Computed values

* Sn3Si5Ge8 (R3m, #160), As_Ge (site 5 of 8), 1 in 24: r²SCAN+SOC D(E) averaged from about 0.4 eV below to about 0.4 eV above EF 0.132 states/eV per atom
* Zn2IrMg2 (C2/c, #15): r²SCAN+rVV10 D(E) averaged from about 0.4 eV below to about 0.4 eV above EF 0.321 states/eV per atom
* BeCu (Pm-3m): DFT-PBEsol D(E) averaged from about 0.4 eV below to about 0.4 eV above EF 0.259 states/eV per atom
* RuNbO4 (P-421m): DFT-HSE06 D(E) averaged from about 0.4 eV below to about 0.4 eV above EF 0.255 states/eV per atom
* Al2WNb3C2 (P3m1, #156): rev-vdW-DF2 D(E) averaged from about 0.4 eV below to about 0.4 eV above EF 0.382 states/eV per atom
* Pt5Se8Te2 (P-1), S substituting for Se (site 1 of 4), 1 in 16: BEEF-vdW D(E) averaged from about 0.4 eV below to about 0.4 eV above EF 0.215 states/eV per atom
* Sn3Y5 (P63/mcm, #193), Zn_Sn, 1 in 12: DFT-PBEsol D(E) averaged from about 0.4 eV below to about 0.4 eV above EF 0.769 states/eV per atom
* InAlPd6 (Fm-3m, #225): DFT-HSE06 D(E) averaged from about 0.4 eV below to about 0.4 eV above EF 0.549 states/eV per atom, shear modulus (VRH average) 33.07 GPa, E_VRH 92.88 GPa, elastic stiffness coefficient c11 172.4 GPa, elastic stiffness coefficient c12 156.7 GPa, elastic stiffness coefficient c44 76.57 GPa